{"formula": "Ba2SrCa2(BO3)3Cl", "sg": "C2221, No. 20", "xc": "r²SCAN", "density [g/cm³]": 4.04, "energy above competing phases [meV/atom]": 26, "cohesive energy [eV/atom]": 6.15}
{"formula": "FePdAl2", "sg": "Fm-3m, No. 225", "xc": "LDA", "remark": "the magnetic order is undecided", "net moment [μB/atom]": 0.00}